| Formula | Case | Theory | Remark | Isotropic hyperfine coupling constant A_iso of the 17O nucleus with the most spin density, charge state +3 [MHz] |
|---|---|---|---|---|
| Sn on In's site with added H near the interface of amorphous HfO2 on amorphous In2O3 | 3.0 Å into the amorphous In2O3 from interface 1 | HSE06 hybrid DFT | one site in one model; this method missed its lab check | -51.8 |